First-principles data

SiH3 adsorbed on Si0.5Ge0.5(100)-(2×1), with one H on each dimer atom, coverage 0.82 per nm², reacted: SiH4 (with H from the surface, unbound) by RPBE-D3//r2SCAN+rVV10 (remark: not checked against measurements; one random arrangement of the alloy; other products may be lower) -> reaction energy for chemisorption from the gas, with reaction at the surface (negative = exothermic) -1.10 eV
loss of one H atom from adsorbed HCOO to the Rh(211) surface, leaving CO<sub>2</sub>* and H* by harmonic transition-state theory on RPBE//rev-vdW-DF2 -> base-10 logarithm of the forward reaction rate constant in s⁻¹ at 200 °C -1.3, base-10 logarithm of the forward reaction rate constant in s⁻¹ at 300 °C 1.1, base-10 logarithm of the forward reaction rate constant in s⁻¹ at 400 °C 2.8, base-10 logarithm of the per-site reverse rate constant in s⁻¹ at 300 °C and unit coverages 5.0
Ta(NH<sub>2</sub>)Cl<sub>3</sub> adsorbed on (10-11)-oriented ε-TaN terminated by nitrogen atoms by optB88-vdW//rev-vdW-DF2 (remark: the same calculation in rev-vdW-DF2 missed its lab check; some starts fell apart, so it may be short-lived) -> formation energy referenced to solid Ta and gas-phase HCl, NH<sub>3</sub> and H<sub>2</sub> -7.42 eV
Si(100)-(2×1), with one F on each dimer atom, surface Si atom (bonded to F and 2 Si, and to C of the adsorbate; 1.4 Å below the adsorbate-free surface's top heavy atom) beside reacted pyridine (inserted into a surface Si-Si bond), coverage 0.85 per nm² by r2SCAN+rVV10 (remark: other products may be lower) -> r(Si-F) 1.61 Å, smallest bond length d(Si–Si) 2.34 Å, longest Si–Si bond length 2.37 Å, substrate–adsorbate bond distance d(Si–C) 1.96 Å
O vacancy near the interface of HfO<sub>2</sub> on SiO<sub>2</sub> on Si(001), 0.3 Å into the Si from interface 1, the upper (001) face of Si against SiO2, total charge 0, reaction: Si-Si + NH3 → Si-NH2 + H-Si by HSE06 (remark: one path at one site in one model; not checked against measurements) -> IS energy referenced to the separated reactants, neutral site and gas-phase NH<sub>3</sub> -1.68 eV, energy of the transition state with respect to the neutral site plus free NH<sub>3</sub> 2.19 eV, ΔE<sub>FS</sub> vs. neutral site + NH<sub>3</sub>(g) 0.85 eV
Cu<sub>2</sub>O(100) with a bridging OH density of 5.6 nm⁻², as a model of the native oxide on Cu, reaction O-H* + MoCp2H2 → O-MoH(C5H5)2* + H2 (MoCp2H2 = bis(cyclopentadienyl)dihydridomolybdenum), 10 Pa gas pressure, 1.43 nm² cell by transition-state theory on optB88-vdW//r2SCAN+rVV10 (remark: r2SCAN+rVV10 missed its lab check on sticking probabilities; a higher saddle may lie on the way; an unconfirmed saddle; with estimated vibrations) -> log10 of the rate constant from the adsorbed state in s⁻¹ at 250 °C -7.8
gaseous GaCl2(NEtMe), name: dichloro(ethylmethylamido)gallium by ωB97M-V//ωB97X-D3(BJ) -> vertical IP 8.71 eV
formation of CH<sub>2</sub>CCH<sub>2</sub>* and H* from CH<sub>3</sub>CCH<sub>2</sub>* on the Mo/N-terminated β-Mo<sub>2</sub>N(001) slab by rev-vdW-DF2 -> TS C···H distance (bond cleavage) 1.62 Å, rigid-slab imaginary frequency at the first-order saddle point, given as a positive number 825 cm-1, net adsorbate charge at the transition state from Bader analysis -1.04 e, ZPE difference between transition state and initial state -0.11 eV
aqueous reaction Si(OCH3)3(CH2OC(O)(CH2CH2CH3)) + H2O → Si(OH)(OCH3)2(CH2OC(O)(CH2CH2CH3)) + CH3OH, in pure water, 1 M undissociated molecules, continuum solvation only by PBE0-D3(BJ)/SMD//B3LYP-D4 (remark: checked against only a few measurements) -> reaction Gibbs energy Δ<sub>r</sub>G at 25 °C -13.3 kJ mol⁻¹
TiSi<sub>2</sub> (space group Cmcm, no. 63), site-exchange disorder, direction-averaged, atomic motion neglected, long-range order 0.75, ordered limit 1, random limit 0 by PBEsol + Kubo-Greenwood (remark: not checked against measurements) -> electrical resistivity in the T → 0 limit 172 μΩ cm
antiparallel bilayer of GaS sliding from AbbA BaaB to AbbA CbbC stacking, stacking listed bottom to top, anions in uppercase by optB86b-vdW (remark: not checked against measurements; sensitive to the choice of valence shells) -> interlayer binding energy (in AbbA CbbC stacking) 19.06 meV/Å², sliding barrier (out of AbbA CbbC stacking) 13.30 meV per unit cell, sliding barrier per area (out of AbbA CbbC stacking) 1.191 meV/Å², sliding barrier (out of AbbA BaaB stacking) 12.86 meV per unit cell, peak interlayer shear stress (out of AbbA CbbC stacking) 298 MPa
bare RuAl(110), surface Ru atom (bonded to 6 Al and 4 Ru, and to S of the adsorbate; 0.1 Å above the adsorbate-free surface's top heavy atom; one of 2 alike) beside intact adsorbed H2S, coverage 1.00 per nm² by r2SCAN+rVV10 (remark: at best metastable, as a reacted form is lower) -> shortest Ru–Al bond length 2.58 Å, longest Ru–Al bond 2.70 Å, smallest bond length d(Ru–Ru) 2.92 Å, longest Ru–Ru bond length 3.07 Å, substrate–adsorbate bond distance d(Ru–S) 2.31 Å
Al-terminated θ-CuAl2(110) with one adsorbed Al atom per cell, cut with its top layer 1.35 Å above the next (Al) layer, termination variant 1, 163 Å² surface cell by r2SCAN -> d<sub>avg</sub> of Al–Al bonds between added and substrate atoms 2.87 Å
the second intermediate in the aqueous cleavage of the Ga-As bond of Ga(OH)2(H2O)-AsH2 (a cluster model of GaAs) by acetic acid, 3 further explicit waters, etchant at 1 mol/L, a path on which the metal first binds the new group; at this point: with the bond whole and a new group other than water on the metal by ωB97M-V/SMD//B3LYP-D4 -> Ga(central)–As(leaving) Wiberg index 0.41, intrinsic atomic orbital partial charge on the central gallium atom 1.23 e, IAO-derived partial atomic charge on the As being displaced 0.28 e
W (space group Pm-3n), dissolved Ru by PBEsol on r2SCAN geometries (remark: the same calculation in r2SCAN missed its lab check on differences between solutes) -> Q<sub>vac</sub> (equilibrium, from the most stable site) 6.63 eV
OH-terminated 4H-SiC(0001) (one OH per surface Si atom), aniline adsorbed, in-plane cell area 0.98 nm² by transition-state theory on optB88-vdW//r2SCAN+rVV10 (remark: not checked against measurements; on the hexagonally stacked one of this polytype's two terraces) -> E<sub>a</sub>(molecular desorption, 250 °C) in the Arrhenius rate law 0.64 eV, log10 of the first-order rate constant for molecular desorption in s⁻¹ at 150 °C 9.4, log10 of the first-order rate constant for molecular desorption in s⁻¹ at 250 °C 10.9, log10 of the first-order rate constant for molecular desorption in s⁻¹ at 350 °C 11.8, log10 of the first-order rate constant for molecular desorption in s⁻¹ at 450 °C 12.5
GaAs (F-43m) with Mg on 3.7% of the Ga sites (8.1×10²⁰ cm⁻³), periodic array of neutral dopants, at the undoped r2SCAN lattice, no spin-orbit coupling by LAK on r2SCAN geometries (remark: the same calculation in HSE06 missed its lab check) -> computed host band gap change from the same number of free holes alone (jellium countercharge, no dopant atoms) 0.000 eV, upward shift of the absorption onset energy (pristine host, same hole density, uniform neutralising background) 0.453 eV, conductivity effective mass of the undoped host with an equal hole concentration in jellium 0.433 m0, ħω_p (unscreened, undoped host with jellium background, equal hole density) 1.61 eV
the reaction TiNCl3* → TiNCl2* + Cl* on N/Ti-terminated TiN(100) by RPBE//rev-vdW-DF2 -> E<sub>a</sub> from the adsorbed reactant 0.59 eV
amorphous InGaZnO<sub>4</sub> with a low mass density of 5.24 g cm⁻³, In atom (bonded to 6 O; 3.08 Å from the defect) at interstitial H (charge +1; as a hydroxyl; nearest metals Ga at 2.4 Å, Zn at 2.4 Å, In at 3.1 Å, Ga at 3.3 Å and Ga at 3.3 Å) by LAK on r2SCAN geometries (remark: such values missed their lab check, which had only other elements; a learned potential made the glass) -> indium-115 quadrupolar coupling C_Q -198 MHz
bare Ru(0001), ordered monolayer of the carboxylic acid C5H10O2 (R-COOH → RCOO* + ½ H2, R = butyl), 4.54 molecules per nm², 2 per cell by rev-vdW-DF2 (remark: this kind of calculation missed its lab check) -> coating thickness t (highest atom of the surface before coating to highest atom of the monolayer, H ignored) 6.3 Å
gas-phase dissociation Zr(CF3)(OMe)3⁻ → Zr(OMe)3⁻ + CF3 by ωB97M-V//ωB97X-D3(BJ) (remark: not checked against measurements) -> dissociation energy D_0 3.37 eV
As_Al in Al<sub>3</sub>Ti(110) (Al termination, depth 5.4 Å) by rev-vdW-DF2 -> z(As) − z(top atoms of clean surface) -5.35 Å, off-centre displacement of the arsenic atom 0.01 Å, shortest As–Al distance 2.73 Å, shortest As–Ti distance 2.80 Å, AIM atomic charge q_As -1.53 e, greatest distance moved by a host atom 0.11 Å
electron-impact ion-pair formation from gas-phase AsFCl2 giving AsCl2⁺ and F⁻ by PBE0-D3(BJ)//ωB97X-D3(BJ) (remark: not checked against measurements) -> thermochemical threshold at 0 K 9.83 eV
unsupported (001) nanosheet comprising 2 cationic layers of antipolar Pbca-Hf<sub>0.5</sub>Zr<sub>0.5</sub>O<sub>2</sub>, clean slab, Hf and Zr on alternating planes, indexed to a 10.0 × 5.2 × 5.1 Å bulk cell by r2SCAN+rVV10 (remark: not checked against measurements; the film left that phase as it relaxed, and what it became depends on the search) -> effective coordination number (ECoN) of cation layer 1 from the higher-vacuum-level surface 4.7, effective coordination number (ECoN) of cation layer 2 from the higher-vacuum-level surface 4.8
wurtzite AlN with Sc on 33.3% of the cation sites, (0001) film at 0% biaxial strain, one quasi-random Al32Sc16N48 cell, uniform polarization reversal through the layered hexagonal structure by r2SCAN (remark: not checked against measurements) -> ferroelectric switching energy barrier 240.8 meV per formula unit, energy difference between the reversed and initial states at fixed dopant positions 1.3 meV per formula unit
bare (111) face of copper, bis(ethylcyclopentadienyl)ruthenium adsorbed on a full inhibitor layer of methanesulfonic acid (bound by MeSO3H → CH3SO3* + ½ H2; 5.4 per nm²), less one molecule per cell,, in-plane cell area 1.48 nm² by transition-state theory on optB88-vdW//r2SCAN+rVV10 (remark: not checked against measurements; the reference layer relaxed to a lower form; with estimated vibrations) -> E<sub>a</sub>(molecular desorption, 250 °C) in the Arrhenius rate law 0.90 eV, log10 of the first-order rate constant for molecular desorption in s⁻¹ at 150 °C 7.5, log10 of the first-order rate constant for molecular desorption in s⁻¹ at 250 °C 9.6, log10 of the first-order rate constant for molecular desorption in s⁻¹ at 350 °C 11.0
diamond (C), O<sub>i</sub>, Δμ<sub>i</sub> = 0 for all elements, relative to the elemental phases by HSE06 (remark: a lower state may be missing; not checked against measurements) -> formation energy for E<sub>F</sub> in the middle of the band gap 7.23 eV, favoured charge state with the Fermi energy at the middle of the band gap 0.00 e, formation energy E<sub>f</sub> of the defect with charge 0 for a Fermi level at the top of the valence band 7.23 eV
gaseous SbH2⁺, singlet, cation of: antimony dihydride by ωB97X-D3(BJ) -> zero point energy (ZPE) 0.311 eV
a-Si<sub>3</sub>N<sub>4</sub> with 4.3 NH<sub>2</sub>/nm² and 4.3 NH/nm², bis(ethylcyclopentadienyl)ruthenium adsorbed on a full inhibitor layer of trichloro(propyl)silane (bound by Si(nPr)Cl3 + H* → SiC3H7Cl2* + HCl; 2.6 per nm²), less one molecule per cell,, in-plane cell area 1.16 nm² by optB88-vdW//r2SCAN+rVV10 (remark: not checked against measurements; one patch of a glass that a learned potential made; the slab has a lower form) -> adsorption energy for molecular (undissociated) adsorption, negative if favorable -0.99 eV
OH-terminated amorphous Ta<sub>2</sub>O<sub>5</sub> (4.7 OH nm⁻²), reaction Ru(EtCp)2 → Ru(EtCp)* + EtCp* (Ru(EtCp)2 = bis(ethylcyclopentadienyl)ruthenium), 10 Pa gas pressure, 1.27 nm² cell by transition-state theory on r2SCAN+rVV10 (remark: this method missed its lab check on sticking probabilities; a lower path may exist; one patch of a glass that a learned potential made; the product can fall back, so it assumes a further step that takes 1 s; the slab has a lower form; with estimated vibrations) -> log10(r<sub>net</sub> / s⁻¹) per site at 150 °C, competing reactions neglected -30.8, log10(r<sub>net</sub> / s⁻¹) per site at 250 °C, competing reactions neglected -26.4, log10(r<sub>net</sub> / s⁻¹) per site at 350 °C, competing reactions neglected -24.6, log10(r<sub>net</sub> / s⁻¹) per site at 450 °C, competing reactions neglected -23.3
elementary step Si<sub>2</sub>H<sub>6</sub>* → SiH<sub>3</sub>SiH<sub>2</sub>* + H* on F-covered Mo(110) with 10.7 preadsorbed F atoms per nm², slab cell with a surface area of 1.12 nm² by harmonic transition-state theory on optB88-vdW//rev-vdW-DF2 (remark: the same calculation in rev-vdW-DF2 missed its lab check on clean surfaces' barriers; the layer rearranges into a higher form than its reference, and a lower one may exist; the layer has a lower arrangement that the search missed) -> base-10 logarithm of the per-site reverse rate constant in s⁻¹ at 300 °C and unit coverages -4.0
gaseous MoCl3(PMe3)⁻, quintet, anion of: trichloro(trimethylphosphine)molybdenum by ωB97M-V//ωB97X-D3(BJ) -> ΔE<sub>elec</sub>(singlet − quintet) 0.54 eV, triplet–quintet electronic energy gap, E(triplet) − E(quintet) 0.60 eV